| Crystal | Space group | System | Functional | Remark | Result |
|---|---|---|---|---|---|
| Ba4GeIn2Mg2Si3 | Fmm2, No. 42 | Mg_{i}⁰, supercell of 24 atoms | LDA | - | DOS near EF (about ±0.4 eV) 0.368 states/eV per atom |
| Si4Ta3V | Pmm2, No. 25 | - | LDA | - | DOS near EF (about ±0.4 eV) 0.445 states/eV per atom |
| Hf3S5Te5Zr2 | P3m1, No. 156 | I_{Te} (site 3 of 5), 20% I-doped | SCAN | - | DOS near EF (about ±0.4 eV) 0.314 states/eV per atom |
| RhRu5 | Pmm2, No. 25 | Pt_{Ru} (site 4 of 7), 10% Pt-doped | optB88-vdW | - | DOS near EF (about ±0.4 eV) 1.034 states/eV per atom |
| S3SeVW | P3m1, No. 156 | - | GGA-PBE | - | DOS near EF (about ±0.4 eV) 0.249 states/eV per atom; degree of spin polarisation around EF -17.50 %; largest atomic spin magnetic moment 0.977 μ_B |
| Si5GeC2 | I-42m | - | LDA | - | DOS near EF (about ±0.4 eV) 0.147 states/eV per atom; ΔH_mix relative to Ge3C (P-4m2) and Si3C (P-4m2) -26.38 meV per atom |
| Ba3O9TaTi2 | P-3m1, No. 164 | N_{O} (next to 2 Ti), 1 out of 18 | GGA-PBE | doubtful | DOS near EF (about ±0.4 eV) 0.142 states/eV per atom |
| copper thiogallate (CuGaS2) | P4/mmm, No. 123 | - | GGA-PBEsol | - | DOS near EF (about ±0.4 eV) 0.363 states/eV per atom |
| ordered Si0.125Ge0.875 | R3, No. 146 | - | GGA-PBEsol | - | DOS near EF (about ±0.4 eV) 0.192 states/eV per atom; enthalpy of mixing ΔH_mix with respect to pure Ia-3 silicon and Ia-3 germanium 9.045 meV per atom |
| IrWO5 | Amm2 | neutral Ir-on-W antisite, 28-atom cell | r²SCAN | - | DOS near EF (about ±0.4 eV) 0.288 states/eV per atom |
| AlAu2Mn | Fm-3m, No. 225 | V_{Mn}⁰, supercell of 32 atoms | GGA-PBE | - | DOS near EF (about ±0.4 eV) 0.425 states/eV per atom; degree of spin polarisation around EF -28.78 %; total spin moment ms of the cell 27.31 μ_B; largest atomic spin magnetic moment 3.797 μ_B |
| Ba2CuHgS4 | P4/mmm, No. 123 | - | r²SCAN | doubtful | DOS near EF (about ±0.4 eV) 0.114 states/eV per atom |
| CuAl3 | Pm-3m | - | GGA-PBEsol | - | DOS near EF (about ±0.4 eV) 0.349 states/eV per atom |
| AlB2-type scandium diboride | P6/mmm, No. 191 | - | r²SCAN | - | DOS near EF (about ±0.4 eV) 0.273 states/eV per atom |
| Ag2NiSn | P4/nmm, No. 129 | V_{Ag}⁰ (13-fold site), supercell of 32 atoms | GGA-PBEsol | - | DOS near EF (about ±0.4 eV) 0.485 states/eV per atom |
| NbS4V | P-6m2, No. 187 | Co_{V}, 1 out of 4 | GGA-PBEsol | - | DOS near EF (about ±0.4 eV) 0.571 states/eV per atom |